Computed values

Crystal & Symmetry & Case & Theory & Remark & Result \\
\hline
YCo$_{2}$NiB & P4/mmm & - & DFT-HSE06 & doubtful: a missing or small moment may come from starting with too little spin, or none & K$_{0}$ 180 GPa \\
SnMoS$_{4}$ & Cm & +1.5% (100) biaxial strain & rVV10 & - & lowest optical phonon frequency at Γ (imaginary shown as negative) 57.66 cm^-1 \\